Simulation summary

Q: What does LAK give for Zn4Hf3SnO12 in P-1 (remark: doubtful: it includes the strain energy of another functional's geometry)?
A: The energy of mixing from ZnHfO3 and ZnSnO3 in the Pnma structure is -0.178 meV/atom.

Task: estimate the HSEsol result for a (0 0 1)-oriented SnF3 surface in Fm-3m (film 8.7 angstroms in thickness).
Answer: calculated band gap 5.0 eV